Simulation summary

Within r2SCAN meta-GGA, an O atom (bonded to 1 In and 2 Ga; 2.52 Å from the defect) at an O vacancy holding one H (charge -1; as H on metal; the missing O was bonded to 3 In and 1 Ga; nearest metals In at 1.7 Å, Ga at 2.2 Å, In at 2.2 Å, Ga at 2.5 Å and Ga at 3.5 Å) in amorphous oxide of In and Ga in the atomic ratio 2:1 (remark: such values missed their lab check; a learned potential made the glass; metals trap two of the electrons, and in HSE06 such forms are almost never as stable as charge +1) is found to have a C_Q (e²qQ/h) of ¹⁷O of 6.66 MHz and an asymmetry parameter η of the electric field gradient tensor of 0.27.
an isolated system of one neutral silicon atom and one neutral platinum atom (CM-frame energies, classical scattering off the repulsive wall of the lowest electronic state found) was studied in scalar-relativistic r2SCAN (remark: not checked against measurements), where its momentum-transfer cross section at 100 eV equals 3.90 Å², its momentum-transfer cross section at 300 eV equals 2.48 Å², its momentum-transfer cross section at 1000 eV equals 1.31 Å² and its momentum-transfer cross section at 3000 eV equals 0.664 Å².
the aqueous cleavage of the In-P bond of InCl2(H2O)-PH2 (a cluster model of InP) by OH⁻ (3 further explicit waters, etchant at 1 mol/L, hydrolysis) was studied in ωB97M-V/SMD//B3LYP-D4 (remark: this method missed its lab check; the metal has fewer neighbors than in many solids, so may react far more easily than its film; the metal may hold too few waters; ωB97M-V's barriers on metals are below measured ones), where its ΔG‡ at 25 °C (maximum rise in G from the reactants or any prior minimum) equals 101.6 kJ mol⁻¹ and its log10 of the reaction rate per bond in 1/s from the Eyring equation at 25 °C with 1 M etchant equals -5.0.
An O atom (bonded to 2 In and 2 Zn; 2.93 Å from the defect) at interstitial H (charge +1; as a hydroxyl; nearest metals In at 2.5 Å, In at 2.7 Å, In at 2.8 Å, Zn at 2.8 Å and In at 2.9 Å) in amorphous In-Ga-Zn-O (In:Ga:Zn = 2:1:2) was studied in LAK on r2SCAN geometries (remark: such values missed their lab check; a learned potential made the glass; includes a lasting rearrangement of the glass; the sign means little, as η is near 1), where its C_Q (e²qQ/h) of ¹⁷O equals 2.89 MHz.
Within HSE06 on r2SCAN geometries, a Ga atom (neighbours O at 1.84, 1.90 and 1.92 Å; H at 1.61 Å; nearest metal Zn at 3.08 Å; 1.62 Å from the defect) at an O vacancy holding two H (charge 0; as two H on metals; the missing O was bonded to 2 Ga and 1 Zn; nearest metals Zn at 1.8 Å, Ga at 2.0 Å, Ga at 2.2 Å, In at 3.6 Å and Zn at 3.7 Å) in InGaZnO4 (amorphous, quench rate = 270 K/ps) (remark: such values missed their lab check; a learned potential made the glass; includes a lasting rearrangement of the glass) is found to have a ⁷¹Ga quadrupole coupling constant (C_Q) of 35.1 MHz and an asymmetry parameter η of the electric field gradient tensor of 0.08.
gaseous Mo(NtBu)2H2 (name: bis(tert-butylimido)dihydridomolybdenum) was studied in binary-encounter-Bethe (BEB) theory on Hartree-Fock orbitals with an ωB97M-V threshold (remark: not checked against measurements; Hartree-Fock's electronic state may differ from DFT's), where its electron-impact ionisation rate coefficient for Maxwellian electrons at kT = 2 eV equals 5.6e-16 m³/s, its electron-impact ionisation rate coefficient for Maxwellian electrons at kT = 3 eV equals 4.8e-15 m³/s, its electron-impact ionisation rate coefficient for Maxwellian electrons at kT = 5 eV equals 3.4e-14 m³/s and its electron-impact ionisation rate coefficient for Maxwellian electrons at kT = 10 eV equals 1.9e-13 m³/s.
Within ωB97X-D3(BJ), gaseous PS⁻ (triplet, anion of: phosphorus monosulfide) is found to have a zero-point energy of 0.040 eV and an ω_harm of 651 cm⁻¹.
Within CCSD(T)//PBE0-D3(BJ), the gas-phase reaction CoCp2 + H2 → CoCpH + CpH (remark: not checked against measurements; the saddle lies below the separated products; a ground state's spin is unsure; a large T1 diagnostic; the products need a change of spin; oxidative addition wasn't searched) is found to have a single-step enthalpy of the transition state relative to separated reactants at 298 K of 159.4 kJ mol⁻¹.
Within GGA-PBEsol, Sc on Ta's site in theta-TaN (P-6m2) (remark: not checked against measurements) is found to have a change in defect formation energy at -1.5% volumetric strain under hydrostatic deformation of 24 meV, a change in defect formation energy at +1.5% volumetric strain under hydrostatic deformation of -31 meV, a change in defect formation energy at -2% biaxial strain in the (001) plane of 115 meV, a change in defect formation energy at +2% biaxial strain in the (001) plane of -157 meV, a ΔE^f (σ ∥ [100], ε = -1%) of 25 meV and a ΔE^f (σ ∥ [100], ε = +1%) of -24 meV.
the reaction in which OH⁻ cleaves the Si–O bond of the borosilicate glass model fragment Si(OH)3-OB(OH)2 in an aqueous medium (associative attack at 1 molar etchant, with 3 more water molecules included explicitly) was studied in ωB97M-V/SMD//B3LYP-D4 (remark: this method missed its lab check), where its gas-phase electronic component of the free-energy barrier at 25 °C equals 91.4 kJ mol⁻¹, its continuum solvation component of the Gibbs free energy barrier at 25 °C equals -31.0 kJ mol⁻¹, its ΔZPE‡ at 25 °C equals -7.7 kJ mol⁻¹, its thermal contribution to the activation enthalpy (excluding zero-point energy) at 25 °C equals -2.3 kJ mol⁻¹ and its entropic contribution (−TΔS‡) to the Gibbs free energy of activation at 25 °C equals 6.1 kJ mol⁻¹.
Within transition-state theory on r2SCAN+rVV10, one Ar atom in a-SiC:H (42 at.% H, Si40C44H60) (bottleneck site of one supercell, within a ring formed by 12 Si and 12 C atoms, centred 1.4 Å from the closest atom of the undistorted network, shortest contact Ar···H = 2.23 Å) (remark: not checked against measurements; the glass is a bond-switching model; uncertain by an order of magnitude or more; a real film may be far more permeable) is found to have a base-10 logarithm of the gas permeability of that cell in mol/(m·s·Pa) at 25 °C in the dilute limit of -55.1, a base-10 logarithm of the gas permeability of that cell in mol/(m·s·Pa) at 200 °C in the dilute limit of -40.0 and a base-10 logarithm of the gas permeability of that cell in mol/(m·s·Pa) at 400 °C in the dilute limit of -32.3.
Within harmonic transition-state theory on rev-vdW-DF2, the reaction MoH2Cp2* → MoH2(Cp)* + (Cp)* on Mo(321) (remark: this method missed its lab check on barriers; the saddle has no imaginary mode on a rigid slab; it probably has a faster way to split) is found to have a log₁₀ of the forward rate constant k_f (s⁻¹) at 200 °C of 12.4, a log₁₀ of the forward rate constant k_f (s⁻¹) at 300 °C of 12.5, a log₁₀ of the forward rate constant k_f (s⁻¹) at 400 °C of 12.5, a log10 of the site-normalized backward rate constant in s⁻¹ at unit coverages, 300 °C of -2.1 and a log10 of the reaction probability per gas-surface collision at 300 °C of 0.0.
6.25 cat% Sr-doped polar orthorhombic HfO2 (Pca21) with charge-compensating vacancies on 3.12% of the oxygen sites and dopants sequentially filling neighboring cation layers perpendicular to the c axis (fully relaxed Hf30Sr2O62 supercell) was studied in DFT-LDA (remark: not checked against measurements), where its unit-cell parameter a equals 5.191 angstrom, its b-axis lattice constant equals 4.996 angstrom and its unit-cell parameter c equals 5.047 angstrom.
hydrogen interstitial (H_i) in amorphous In-Ga oxide with In:Ga = 1:1 (Fermi level at the conduction band edge, relative to ½H2) was studied in HISS (remark: a learned potential made the glass; not checked against measurements), where its standard deviation of the defect formation energy across sites (q = +1) equals 0.27 eV and its standard deviation σ of the site-resolved formation energies at charge -1 (hydridic H only at charge -1) equals 0.26 eV.
Within transition-state theory on rev-vdW-DF2//r2SCAN+rVV10, RuO4 adsorbed on a full inhibitor layer of thiophene (bound by thiophene → C4H3S* + ½ H2; 3.9 per nm²) on bare TiN(100) (1.78 nm² cell) (remark: not checked against measurements; its electronic state is in doubt; with estimated vibrations) is found to have an activation energy of non-dissociative desorption at 250 °C (Arrhenius) of 3.25 eV, a log10(k_des/s⁻¹) for molecular desorption at 150 °C of -21.0, a log10(k_des/s⁻¹) for molecular desorption at 250 °C of -13.5 and a log10(k_des/s⁻¹) for molecular desorption at 350 °C of -8.5.
Within r2SCAN-D4//ωB97X-D3(BJ), the gas-phase dissociative electron attachment e⁻ + CF2Br2 → CF2Br + Br⁻ (remark: not checked against measurements) is found to have an E_th (thermochemical, 0 K) of -0.69 eV.
the bimolecular gas-phase exchange MoO2I2 + BH3 → MoH(O)2I + BH2I was studied in PW6B95-D3(BJ)//ωB97X-D3(BJ) (remark: not checked against measurements), where its ΔH_rxn at 298 K equals 62.3 kJ mol⁻¹.
Within PBEsol + Landauer transport, the 39-degree asymmetric boundary where the (2 -1 2) face of one C11b WSi2 grain meets the (3 -7 14) face of another (remark: the same calculation in r2SCAN missed its lab check on pure metals' clean boundaries; a lower structure may exist; sensitive to the cell, as the crystal has few channels) is found to have a RA product of 12.7 fΩ m², an electron reflection coefficient R (mean), (2 -1 2) side incidence of 65.5 %, an electron reflection coefficient R (mean), (3 -7 14) side incidence of 68.1 % and a Landauer G/A of 0.05268 ×10¹⁵ S/m².
Within r2SCAN meta-GGA, the Holt-type inversion boundary lying in the (10-10) plane of GaP (No. 186) (with an in-plane translation away from the ideal structure) is found to have a dilatation normal to the fault plane of 0.038 angstrom.
A surface Al atom (bonded to 5 O; 1.4 Å below the adsorbate-free surface's top heavy atom) beside intact adsorbed WF6 on hydroxylated α-Al2O3(0001), with 15.3 bridging OH per nm² (coverage 0.73 per nm²) was studied in r2SCAN on r2SCAN+rVV10 geometries (remark: a bond of the surface opens), where its atoms-in-molecules (AIM) charge on Al in the ground state equals 2.50 e and its final-state partial charge on Al from Bader analysis, including the charge of the core hole equals 2.96 e.
Within a collision-limit estimate on CCSD(T)//PBE0-D3(BJ), the gas-phase reaction SbMe2I → SbMe2 + I (remark: not checked against measurements) is found to have a log10 of the upper limit to the high-pressure-limit rate constant (s⁻¹) at 200 °C of -9.1, a log10 of the upper limit to the high-pressure-limit rate constant (s⁻¹) at 300 °C of -4.8 and a log10 of the upper limit to the high-pressure-limit rate constant (s⁻¹) at 400 °C of -1.7.
Within LAK on r2SCAN geometries, an O atom (bonded to 2 In and 1 Ga; 2.66 Å from the defect) at an O vacancy holding one H (charge +1; as H on metal; the missing O was bonded to 1 In and 2 Ga; nearest metals Ga at 1.8 Å, In at 2.1 Å, Ga at 2.8 Å, Ga at 3.2 Å and Ga at 3.2 Å) in amorphous In-Ga-Zn oxide (In:Ga:Zn = 1:3:2) (remark: such values missed their lab check; a learned potential made the glass) is found to have a C_Q (e²qQ/h) of ¹⁷O of 5.70 MHz.
Within B2GP-PLYP-D3(BJ)//ωB97X-D3(BJ), AsOF⁻ formation by electron attachment to gas-phase AsOF2 with loss of a neutral fluorine atom (remark: not checked against measurements) is found to have an E_th (thermochemical, 0 K) of 0.93 eV.
the gas-phase dissociation Ir(acac)(chd) → Ir(chd) + acac (acac: acetylacetonato, chd: 1,3-cyclohexadiene) was studied in PBE0-D3(BJ)//ωB97X-D3(BJ) (remark: not checked against measurements), where its bond dissociation energy D_0 equals 5.15 eV.